GeSiO4 [Cmmm, no. 65], in-plane biaxial strain of +2%, (001)-oriented, i.e. {001} in the tetragonal setting by PBE0@PBE -> computed widest gap near the Fermi level 5.566 eV, computed gap between filled and empty levels 5.566 eV
GaN [Cmc2_1, no. 36], carbon at the nitrogen position, +1.2% equibiaxial strain parallel to (11-20), C doping level 6.25% by DFT (LDA) -> computed widest gap near the Fermi level 1.876 eV, computed gap between filled and empty levels 0.000 eV [measured: undoped GaN (hexagonal, P63mc): band gap 3.44 eV (298 K)]